{"formula": "RbGaCr2O8", "sg": "C2/m", "xc": "r²SCAN shifted to the HSE06 gap", "refractive index at 589 nm nearly parallel to a*": 2.02, "index of refraction along b at a wavelength of 589 nm": 2.06, "principal refractive index at 589 nm (axis inclined 7° to c)": 2.06}
{"formula": "Ag2NiF4", "sg": "Pbam", "xc": "r²SCAN+U shifted to the HSE06 gap", "refractive index n_a at 589 nm": 1.77, "index of refraction along b at a wavelength of 589 nm": 1.80, "refractive index at 589 nm for light polarized along c": 1.80}
{"formula": "CaV2(P2O7)2", "sg": "P-1", "xc": "r²SCAN+U shifted to the HSE06 gap", "n (λ = 589 nm, E at 40° to b)": 1.68, "real part of the refractive index at 589 nm with the electric field 52° off the a axis": 1.72, "principal refractive index at 589 nm (axis inclined 47° to c)": 1.76}
{"formula": "Ag6SeS2", "sg": "C2/m", "xc": "r²SCAN shifted to the HSE06 gap", "index of refraction along b at a wavelength of 589 nm": 2.83, "RI (589 nm, ⊥ bc plane)": 3.56, "refractive index at 589 nm for light polarized along c": 3.76}
{"formula": "Cs2CdCl3F", "sg": "Immm", "xc": "r²SCAN+rVV10 shifted to the HSE06 gap", "refractive index n_a at 589 nm": 1.66, "index of refraction along b at a wavelength of 589 nm": 1.71, "refractive index at 589 nm for light polarized along c": 1.71}
{"formula": "Ba2NiFe10Sn2O22", "sg": "P-3m1", "xc": "r²SCAN+U shifted to the HSE06 gap", "n_o(589 nm)": 2.26, "refractive index at 589 nm for light polarized along c": 2.18}
{"formula": "KAgBeF5", "sg": "C2/c", "xc": "r²SCAN shifted to the HSE06 gap", "index of refraction along b at a wavelength of 589 nm": 1.48, "RI (589 nm, ⊥ bc plane)": 1.56, "refractive index at 589 nm for light polarized along c": 2.07}
{"formula": "Sb2O5 (antimony pentoxide)", "sg": "C2/c", "xc": "r²SCAN shifted to the HSE06 gap", "real part of the refractive index at 589 nm with the electric field 23° off the a axis": 2.10, "index of refraction along b at a wavelength of 589 nm": 2.13, "principal refractive index at 589 nm (axis inclined 37° to c)": 2.18, "expt.": "refractive index 2 (at 589 nm)"}
{"formula": "Li2CaCdCl6", "sg": "R3", "xc": "r²SCAN shifted to the HSE06 gap", "n_o(589 nm)": 1.77, "refractive index at 589 nm for light polarized along c": 1.76}
{"formula": "NaRaCuF6", "sg": "P312", "xc": "r²SCAN shifted to the HSE06 gap", "n_o(589 nm)": 1.54, "refractive index at 589 nm for light polarized along c": 1.55}
{"formula": "SrCuTiSe3", "sg": "Cmcm", "xc": "r²SCAN shifted to the HSE06 gap", "refractive index n_a at 589 nm": 3.36, "index of refraction along b at a wavelength of 589 nm": 2.74, "refractive index at 589 nm for light polarized along c": 3.42}
{"formula": "SrHAsO4·H2O", "sg": "Pbca", "xc": "r²SCAN shifted to the HSE06 gap", "refractive index n_a at 589 nm": 1.65, "index of refraction along b at a wavelength of 589 nm": 1.66, "refractive index at 589 nm for light polarized along c": 1.66}
{"formula": "Cs8As2Se", "sg": "Immm", "xc": "r²SCAN+rVV10 shifted to the HSE06 gap", "refractive index n_a at 589 nm": 2.80, "index of refraction along b at a wavelength of 589 nm": 2.62, "refractive index at 589 nm for light polarized along c": 3.38}
{"formula": "CsBaCrH6", "sg": "P3m1", "xc": "r²SCAN shifted to the HSE06 gap", "n_o(589 nm)": 1.93, "refractive index at 589 nm for light polarized along c": 1.85}
{"formula": "SrAg2SnS4", "sg": "I222", "xc": "r²SCAN shifted to the HSE06 gap", "refractive index n_a at 589 nm": 2.76, "index of refraction along b at a wavelength of 589 nm": 2.74, "refractive index at 589 nm for light polarized along c": 2.50}
{"formula": "RbRhAs2O7", "sg": "P-1", "xc": "r²SCAN shifted to the HSE06 gap", "principal refractive index at 589 nm (axis inclined 35° to c)": 1.92, "real part of the refractive index at 589 nm with the electric field 39° off the a axis": 1.95, "n (λ = 589 nm, E at 33° to b)": 1.98}
{"formula": "K3AlTe3", "sg": "P21/c", "xc": "r²SCAN+rVV10 shifted to the HSE06 gap", "index of refraction along b at a wavelength of 589 nm": 2.25, "real part of the refractive index at 589 nm with the electric field 53° off the a axis": 2.25, "principal refractive index at 589 nm (axis inclined 16° to c)": 2.30}
{"formula": "Nd3CoAlS7", "sg": "P63", "xc": "r²SCAN shifted to the HSE06 gap", "n_o(589 nm)": 2.59, "refractive index at 589 nm for light polarized along c": 2.89}
{"formula": "hexagonal yttrium fluorosulfide", "xc": "r²SCAN shifted to the HSE06 gap", "n_o(589 nm)": 2.13, "refractive index at 589 nm for light polarized along c": 2.22}
{"formula": "Fr2Mg2Po3", "sg": "C2/m", "xc": "r²SCAN shifted to the HSE06 gap with spin–orbit coupling", "refractive index at 589 nm normal to the ab plane": 2.66, "index of refraction along b at a wavelength of 589 nm": 2.66, "refractive index n_a at 589 nm": 2.73}
{"formula": "Li2NpO4", "sg": "Pnma", "xc": "r²SCAN shifted to the HSE06 gap", "refractive index n_a at 589 nm": 2.08, "index of refraction along b at a wavelength of 589 nm": 2.09, "refractive index at 589 nm for light polarized along c": 2.09}
{"formula": "CsPbVI6", "sg": "P1", "xc": "r²SCAN+U+rVV10 shifted to the HSE06 gap", "RI at 589 nm (close to the ab-plane normal)": 2.11, "real part of the refractive index at 589 nm with the electric field 8° off the a axis": 2.39, "n (λ = 589 nm, E at 12° to b)": 2.44}
{"formula": "RbTb2CuS4", "sg": "Cmcm", "xc": "r²SCAN shifted to the HSE06 gap", "refractive index n_a at 589 nm": 2.53, "index of refraction along b at a wavelength of 589 nm": 2.45, "refractive index at 589 nm for light polarized along c": 2.60}
{"formula": "SrMgSn2Se4", "sg": "P2/m", "xc": "r²SCAN+rVV10 shifted to the HSE06 gap", "index of refraction along b at a wavelength of 589 nm": 3.60, "principal refractive index at 589 nm (axis inclined 8° to c)": 3.61, "refractive index at 589 nm nearly parallel to a*": 3.83}